{"formula": "Al4 In4 Pr1 V4", "sg": "I4/mmm", "xc": "PBE", "formation energy from the elements [eV atom⁻¹]": -0.04}
{"formula": "Li1 Pt1 Si1", "sg": "F-43m", "xc": "PBEsol", "formation energy from the elements [eV atom⁻¹]": -0.54}
{"formula": "Lu2 O7 Pb2", "sg": "C2/m", "xc": "PBEsol", "formation energy from the elements [eV atom⁻¹]": -2.00}
{"formula": "Hf2 Nb1 Si4 Zr1", "sg": "Pmmm", "xc": "PBE", "remark": "doubtful: it includes the strain energy of another functional's geometry", "formation energy from the elements [eV atom⁻¹]": -0.47}